First-principles data

Task: estimate the hybrid DFT (HSE06) result for a Ga dangling bond (backed by two As and one O) with Si in place of the Ga near the interface of Al2O3 on cation-terminated In0.5Ga0.5As(001) (0.3 Å deep in In0.5Ga0.5As, measured from interface 2, its cation-terminated (001) bottom face adjoining Al2O3) (remark: one site in one model; this method missed its lab check).
Answer: Fermi contact coupling of 29Si at the atom carrying the most spin, charge state +1 -529.9 MHz

Q: What does r²SCAN+rVV10 give for a C atom (in C6H17HfN2O; bonded to 3 H and C; one of 2 alike) of the adsorbed product of the step O-Hf(NEtMe)3* + H2O → O-Hf(NEtMe)2(OH)* + HNEtMe (earlier: Hf(NEtMe)4 binds at O-H and loses NEtMe as HNEtMe) on hydroxylated monoclinic ZrO2 (-111) facet with 4.5 μ-OH groups per nm² (θ = 0.75 nm⁻²) (remark: the product may have lower forms)?
A: The internuclear distance of the carbon-hydrogen bond is 1.09 Å, the r(C-C) is 1.51 Å and the height above the topmost non-hydrogen atom of the adsorbate-free surface is 2.1 Å.

Q: What does HSE06 at r²SCAN's lattice give for the Mg–B complex (MgAl–BAl) in AlN (aluminum nitride) (q = +1, point group Cs)?
A: The shortest B–N bond length at the defect is 1.474 Å.

Q: What does B3LYP-D4/C-PCM give for the second intermediate in the aqueous cleavage of the Si-O bond of SiF3-OZr(OH)3 (a cluster model of a silicate of Zr) by HF2⁻ (3 further explicit waters, etchant at 1 mol/L, associative path; at this point: adduct)?
A: The Si–O_LG distance (LG: leaving group) is 1.676 Å.

Task: estimate the DD-PBE0 on HSE06 geometries result for the Se–Al complex (SeSi–AlSi) in Si (silicon) (charge 0, spin 1/2, about C3v symmetry, nucleus: Al with 3 Si at 2.41 Å and 1 Se at 2.55 Å, part of the defect, 4.04 Å from the atom with the most spin) (remark: probably depends on the cell's size).
Answer: e²qQ/h of ²⁷Al 18.7 MHz and spin density integrated over the atom's Voronoi cell 0.024 electrons

Q: What does ωB97M-V//ωB97X-D3(BJ) give for the gas-phase dissociation Co(acac)(C2H4) → Co(acac) + C2H4 (acac: acetylacetonato) (remark: not checked against measurements)?
A: The D_0 is 1.59 eV.

Task: estimate the binary-encounter-Bethe (BEB) theory on G0W0 levels//ωB97X-D3(BJ) result for gaseous GaCl(OMe) (name: chloro(methoxo)gallium) (remark: this method missed its lab check).
Answer: maximum total electron-impact ionization cross section 11.2 Å²

Task: estimate the DFT (r2SCAN) result for Sb on Ta's site in amorphous Ta40W35Si25 (mean over sites) (remark: not checked against measurements; a learned potential made the glass; only 1 site gave a value; sites were chosen for an easy hop of the host's atom).
Answer: attractive interaction energy with a neighbouring Ta vacancy (negative if repulsive) 0.67 eV, ΔE‡ for the hop into a neighboring Ta vacancy 0.09 eV and E_a(vacancy hop) − E_a(Ta self-hop), from barrier difference minus vacancy binding -1.05 eV

Task: estimate the hybrid DFT (HSE06) result for the Ti–C complex (TiHf–CO) in monoclinic hafnium oxide (P2_1/c, #14) (charge +1, spin 1/2, on the O site with 3 Hf at a mean 2.08 Å, about C1 symmetry, nucleus: Ti with 1 C at 1.96 Å and 6 O at 1.99 to 2.23 Å, part of the defect, 1.96 Å from the atom with the most spin) (remark: transition-metal guests' couplings missed their lab check; this charge is never the stable one; the orbital term is left out, and may be large).
Answer: dipolar hyperfine constant T for ⁴⁷Ti (A∥ = a_iso + 2T) 2.55 MHz

Q: What does DFT (r2SCAN) give for Mg segregated at the Σ9 (114)[1-10] symmetric tilt grain boundary in fcc Cu (one solute per 1.08 nm² of boundary area) (remark: not checked against measurements)?
A: The E_seg^FS (substitutional site in bulk Cu → most stable site on either fracture surface, negative = bound) is -0.79 eV.

Q: What does HSE06 (relaxed in HSE06) + transition-state theory with r²SCAN prefactors give for hydrogen interstitial defect in a-Ga-Zn-O, Ga/Zn = 1/2 (156-atom model no. 3) (remark: a learned potential made the glass; the activation energy is too high, to judge by measurements)?
A: The log10 of the diffusion pre-exponential factor D_0 in cm²/s, charge state +1, 100 to 400 °C is -1.0.

Q: What does DFT (PBEsol) give for the band of the Si-O stretch of OH bonded to Si (2 modes per cell) at the reacting site before the step O-Ru(C5H5)* + H2O → O-Ru(OH)* + CpH (earlier: RuCp2 binds at O-H and loses Cp as CpH) on α-cristobalite SiO2(101) surface with 4.9 single silanol groups per nm² (cell covering 1.6 square nanometres) (remark: not checked against measurements)?
A: The out-of-plane IR intensity per cell is 96 km/mol.

Task: estimate the DD-PBE0 result for amorphous InGaZnO4 (quenching rate = 270 K/ps) with one O atom replaced by Cl (at the oxygen position bound to zinc at 1.89, 1.95 and 2.10 Å and to indium at 2.17 Å before defect formation) (remark: a learned potential made the glass; not checked against measurements; one site in one model; includes a lasting rearrangement of the glass).
Answer: Fermi level, counted upwards from the conduction band minimum, at which the ion takes two electrons and parts into a neutral O vacancy and a distant ion (charge +1) 0.47 eV

Q: What does rev-vdW-DF2 give for CH3OH(ads) → CH3O(ads) + H(ads) on Mo(321) at a F precoverage of 10.8 nm⁻² (1.11 nm² of surface per periodic cell) (remark: not checked against measurements)?
A: The energy of reaction with all species adsorbed separately is -0.87 eV.

Q: What does r²SCAN on PBEsol geometries give for randomly distributed substitutional I on W sites in W (tungsten) (Im-3m, #229) (3.0 for every 100 atomic sites of the perfect crystal)?
A: The N(E_F) is 0.43 states/(eV atom).

Q: What does r²SCAN with a full core hole give for an O atom (neighbours Ga at 1.78 Å (which has 4 O), In at 2.05 Å (5 O), Zn at 2.10 Å (5 O)) in amorphous In-Ga-Zn oxide (In:Ga:Zn = 1:1:2) (defect-free, quenched sample 5, 1 eV broadening, energy scale calibrated to ZnO's measured peak) (remark: such values missed their lab check; a learned potential made the glass)?
A: The position of the 5th of 5 absorption peaks at the O K edge is 545.4 eV.

Q: What does HSE06-D3(BJ)//r²SCAN+rVV10 give for the etch step *Ga + *NH + HCl(g) + H2O(g) → *Ga-Cl + *NH-H + H2O(g) (HCl splitting its H-Cl bond over Ga and NH, with H2O as the proton's relay) on NH2/H-terminated GaN(10-10) (one NH2 per surface Ga, one H per surface N) (computational cell spanning 0.99 nm² in the surface plane) (remark: not checked against measurements)?
A: The energy of the separated products relative to the separated reactants is 0.86 eV.

Task: estimate the DFT (r2SCAN) result for Ni (Fm-3m) (in shear on (001) along [110], other stresses relaxed) (remark: past the first instability in PBEsol).
Answer: shear component of the Cauchy stress at an imposed shear strain of 17.5% 18.2 GPa, shear component of the Cauchy stress at an imposed shear strain of 21% 19.0 GPa, shear component of the Cauchy stress at an imposed shear strain of 24.5% 19.2 GPa, shear component of the Cauchy stress at an imposed shear strain of 28% 19.0 GPa and shear component of the Cauchy stress at an imposed shear strain of 31.5% 18.1 GPa

Q: What does r²SCAN on HSE06 geometries give for In on P's site in zinc-blende InP (F-43m) (charge 0, spin 1, about C3v symmetry, nucleus: In with 4 P at 2.55 to 2.56 Å, 6.48 Å from the atom with the most spin, mean of 6 alike) (remark: the isotropic part lacks core polarization; in a test radical the isotropic part was over 25% off the all-electron value)?
A: The ¹¹⁵In isotropic hyperfine constant is 27.8 MHz and the ¹¹⁵In dipolar hyperfine coupling T (A∥ = A_iso + 2T) is 3.86 MHz.

Q: What does r²SCAN+rVV10 give for the etch step *GaBr2 + Br2(g) → *GaBr2-Br + Br (on 1 As), where Br is shared with In (Br2 splitting its Br-Br bond; once the site has reacted with 2 Br2) on clean In0.5Ga0.5As(110) (simulation cell with a 1.46 nm² cross-section parallel to the surface) (remark: not checked against measurements; a barrierless path may exist; a higher saddle may lie on the way; a lower path may exist; the alloy is an ordered stand-in; the reference surface relaxed to a lower form; the saddle covers only a later part of the step)?
A: The E_TS − E_IS is 0.72 eV and the TS energy relative to separated reactants is -2.18 eV.

Q: What does RPBE give for Ni3Al (trinickel aluminide) (Pm-3m, #221) (L1_2 structure, uniaxial tension along [100], all other stress components relaxed) (remark: past the first instability in PBEsol)?
A: The tensile Cauchy stress σ at a strain of 27.5% is 31.0 GPa, the tensile Cauchy stress σ at a strain of 30% is 32.0 GPa, the tensile Cauchy stress σ at a strain of 32.5% is 32.5 GPa, the tensile Cauchy stress σ at a strain of 35% is 32.5 GPa, the tensile Cauchy stress σ at a strain of 37.5% is 32.0 GPa and the tensile Cauchy stress σ at a strain of 40% is 31.2 GPa.

Q: What does r²SCAN+rVV10 on rev-vdW-DF2 geometries give for an ordered monolayer of the thiol C18H38S (R-SH → RS* + ½ H2, R = octadecyl) on clean ZrN(100) surface (molecules packed at 3.82 per nm², 2 to a cell) (remark: not checked against measurements)?
A: The ΔE_rxn per molecule (vs uncoated surface + gas, negative if favourable) is -3.66 eV and the work function of the surface without the monolayer is 2.28 eV.

Q: What does r²SCAN+rVV10//rev-vdW-DF2 give for the surface reaction Al(CH3)3Cl(ads) + RuCl3(ads) → Al(CH3)2Cl(ads) + Ru(CH3)Cl3(ads) on Al/Ru-terminated RuAl(110) (remark: this method puts whole depositions too far uphill; the slab's lower magnetic state isn't used)?
A: The energy of reaction with all species adsorbed separately is -1.76 eV.

Q: What does binary-encounter-Bethe (BEB) theory on Hartree-Fock orbitals with an ωB97M-V threshold give for gaseous Sn(OH)(acac) (name: (acetylacetonato)(hydroxo)tin) (remark: this method missed its lab check)?
A: The maximum total electron-impact ionization cross section is 18.6 Å².

Task: estimate the DFT (r2SCAN) result for Os substituting for Zr at the I2 intrinsic stacking fault on (0001) in Zr (zirconium) (P6_3/mmc, #194) (remark: this method missed its lab check; a lower structure may be missing; may be too low, as whole planes slid).
Answer: Δγ per 1% of sites (dilute random solution estimate) -7.8 mJ/m²

Task: estimate the rev-vdW-DF2 result for H2(ads) → 2 H(ads) on Ru(0001) covered with 2.9 PF3 nm⁻² (1.02 nm² of surface per periodic cell).
Answer: stretched H–H distance of the dissociating bond in the transition state 1.21 Å, ν‡ (magnitude of the imaginary frequency, fixed slab) 778 cm⁻¹ and net atomic Bader charges summed over the adsorbate in the transition state -0.11 e

Q: What does r²SCAN + T-matrix give for a F atom occupying an O lattice site (FO) in alpha-gallium oxide (charge state +1) (remark: not checked against measurements; the defect's scattering is probably a little low; a charged defect's resonance can depend on the cell's size)?
A: The first (lowest) phonon-scattering resonance frequency, from phase shifts, whether sharp or broad is 6.7 THz.

Task: estimate the hybrid DFT (HSE06) result for the Sn–Mg complex (SnC–MgC) in C (carbon) (Fd-3m, #227) (charge +2, spin 1, about C3v symmetry, nucleus: Mg with 9 C at 1.82 to 2.05 Å and 1 Sn at 2.25 Å, part of the defect, 3.73 Å from the atom with the most spin) (remark: probably depends on the cell's size).
Answer: ²⁵Mg quadrupolar coupling constant C_Q 5.04 MHz, asymmetry parameter of the electric-field-gradient (EFG) tensor 0.00, spin density integrated over the atom's Voronoi cell 0.029 electrons, atomic s spin population ρ_s (PAW sphere) -0.001 electrons, p-projected spin magnetization within the atom's PAW sphere 0.011 electrons and d-projected spin magnetization within the atom's PAW sphere 0.017 electrons

Task: estimate the rev-vdW-DF2 result for SiHF2 adsorbed on the Si/Ti-terminated Ti5Si3(0001) surface (remark: the program warned about an electronic state).
Answer: minimum bond length from adsorbed-species silicon to surface titanium 2.50 Å, minimum bond length from adsorbed-species hydrogen to surface titanium 1.99 Å, minimum bond length from adsorbed-species fluorine to surface titanium 2.25 Å, r_max(F–Si), adsorbate-internal bonds 1.69 Å and d_Si–H of the adsorbed species 1.58 Å

Task: estimate the DFT (r2SCAN) result for a Tc atom occupying a Ge lattice site (TcGe) in rutile germanium dioxide (P4_2/mnm, #136) (most favourable atomic arrangement for each defect charge) (remark: not checked against measurements).
Answer: V_rel (q = +2, E_F = VBM) 5.4 Å³ and relaxation volume of the defect with charge +2, electron chemical potential at the CBM 21.9 Å³

Q: What does DFT (r2SCAN) give for N-on-O substitutional defect near the amorphous HfO2/amorphous InGaZn4O7 heterointerface (within a-HfO2, 0.7 Å beyond interface 2, first shell of 3 Hf) (remark: one site in one model; a metastable level in HSE06; includes a wider rearrangement of the stack; not converged with the cell's size; the same calculation in HSE06 missed its lab check)?
A: The E_t − E_v (+2/+1), a-InGaZn4O7 is 1.01 eV.

Q: What does binary-encounter-Bethe (BEB) theory on G0W0 levels//ωB97X-D3(BJ) give for gaseous Sn(OEt) (name: ethoxotin) (remark: not checked against measurements)?
A: The peak position of the electron-impact ionization cross section is 66 eV.